First-principles data

[r2SCAN meta-GGA] Pt13Zn3 [Amm2]: Fermi-level DOS projected onto Pt 5d orbitals (per eV per Pt atom) = 1.03, Fermi-level DOS projected onto Zn 3d orbitals (per eV per Zn atom) = 0.012